Crystal  Case  Method  Remark  log10(equilibrium coverage) of the molecularly adsorbed species at 250 °C, as a fraction of sites and with reactions neglected
amorphous SiO2 with 4.1 OH per nm²  (ethylcyclopentadienyl)(pyrrolyl)ruthenium adsorbed on a full inhibitor layer of acetic acid (bound by AcOH + OH* → C2H3O2* + H2O; 3.4 per nm²), 1.45 nm² cell, gas at 10 Pa  transition-state theory on r2SCAN+rVV10  not checked against measurements; one patch of a glass that a learned potential made; the slab has a lower form; with estimated vibrations  -7.6
bare tungsten(110)  bis(cyclopentadienyl)dimethylhafnium adsorbed on a full inhibitor layer of butanethiol (bound by BuSH → C4H9* + S* + ½ H2; 2.7 per nm²), A = 1.48 nm², P = 10 Pa  transition-state theory on optB88-vdW//r2SCAN+rVV10  not checked against measurements; with estimated vibrations  -5.5
β-phase Si3N4(0001) covered by 6.0 OH and 6.0 NH per nm²  tetrakis(dimethylamido)hafnium adsorbed on a full inhibitor layer of bis(dimethylamino)dimethylsilane (bound by SiMe2(NMe2)2 + H* → SiC4H12N* + C2H7N; 2.0 per nm²), A = 1.50 nm², P = 10 Pa  transition-state theory on HSE06-D3(BJ)//r2SCAN+rVV10  not checked against measurements; the slab has a lower form; with estimated vibrations  -9.7
bare ruthenium(0001)  HfCl4 adsorbed on a full inhibitor layer of hexanethiol (bound by HexSH → C6H13S* + ½ H2; 5.7 per nm²), less one molecule per cell,, A = 1.57 nm², P = 10 Pa  transition-state theory on rev-vdW-DF2//r2SCAN+rVV10  not checked against measurements; with estimated vibrations  -9.2
amorphous Al2O3 with 7.2 OH/nm²  trimethylgallium adsorbed on a full inhibitor layer of (dimethylamino)trimethylsilane (bound by SiMe3(NMe2) + H* → SiC3H9* + C2H7N; 2.7 per nm²), less one molecule per cell,, A = 1.11 nm², P = 10 Pa  transition-state theory on optB88-vdW//r2SCAN+rVV10  not checked against measurements; one patch of a glass that a learned potential made; the slab has a lower form; with estimated vibrations  -2.9